Calculated properties

formula; space group; functional; remark; net magnetic moment μ [μB/atom]; observed
In2O; P6222; r2SCAN meta-GGA; -; 0.00; -
IrCaGe2; Cmcm, No. 63; r2SCAN meta-GGA; -; 0.00; -
BaAg4O3; P-6c2; r2SCAN meta-GGA; -; 0.00; -
Cu3ZnBeO5; Cm; r2SCAN+U; -; 0.00; -
NbLaO3; P2_1, No. 4; r2SCAN meta-GGA; -; 0.00; -
TiYO3; P-1, No. 2; r2SCAN+U; -; 0.00; TiYO3 (phase not stated): saturation moment per atom 0.168 μB (single crystal, 4.2 K)
Al6CrTi17; Amm2, No. 38; r2SCAN meta-GGA; -; 0.00; -
Mo19O48; P2, No. 3; r2SCAN+U; the magnetic order is undecided; 0.03; -
SnTa; Pmmm, No. 47; r2SCAN meta-GGA; -; 0.00; -
Mn2MgSr2P2O2; I4/mmm, No. 139; r2SCAN meta-GGA; -; 0.00; -
Fe5NiB16N16S6; C2, No. 5; r2SCAN meta-GGA; -; 0.00; -
MnCr2Ge; Cmcm, No. 63; r2SCAN meta-GGA; -; 0.93; -
Ca4O3; P4/nmm, No. 129; r2SCAN meta-GGA; -; 0.00; -
Co; Im-3m, No. 229; r2SCAN meta-GGA; -; 1.92; saturation moment per atom 1.41 μB (bcc)
Mn3ZnO4; I-42m, No. 121; r2SCAN+U; -; 0.00; -
InCu5Te4; P4/mmm, No. 123; r2SCAN+rVV10; -; 0.00; -
GeReO4; C2/m, No. 12; r2SCAN meta-GGA; -; 0.00; -
FeWMg2; P4/nmm, No. 129; r2SCAN meta-GGA; the magnetic order is undecided; 0.66; -
VO2H; Pc, No. 7; r2SCAN+U; -; 0.00; -
Y3N; C2/m, No. 12; r2SCAN meta-GGA; -; 0.00; -
CdCN2; R-3m, No. 166; r2SCAN meta-GGA; -; 0.00; -
CdZnTe2; P-4m2; r2SCAN+rVV10; -; 0.00; -
TiMg2S4; Cmmm, No. 65; r2SCAN meta-GGA; -; 0.00; -
Ti3C; P3m1; r2SCAN meta-GGA; -; 0.00; -